Calculated properties

Calculations on Cu5Ag4O10 (space group C2/m) with r2SCAN yield a shear modulus of 32 GPa and a Young's modulus of 89 GPa.
With r2SCAN+rVV10, we obtain for Sn3SbAs (space group C2/c) a density of 6.77 g/cm³, an energy above competing phases of 28 meV/atom, a cohesive energy of 3.27 eV/atom and a states at Fermi level of 0.32 per eV per atom.
Calculations on B3AsO6 (space group R3) with HSE06 yield a theoretical least direct gap of 7.01 eV.
Calculations on ZrRuP2 (space group Cmc21) with r2SCAN+rVV10 yield a density of 6.66 g/cm³, an energy above competing phases of 48 meV/atom, a cohesive energy of 6.01 eV/atom and a states at Fermi level of 0.23 per eV per atom.
Calculations on NiHgSe2 (space group I4/mcm) with r2SCAN+rVV10 yield a net moment of 0.0 μB/atom.
With HSE06, we obtain for RuBi3O7 (space group C222_1) a theoretical band gap of 1.1 eV.
With r2SCAN, we obtain for Ba2AsI (space group R-3m) a net moment of 0.0 μB/atom.
Calculations on Sn2SbO6 (space group P4_2/mnm) with r2SCAN+rVV10 yield a net moment of 0.0 μB/atom.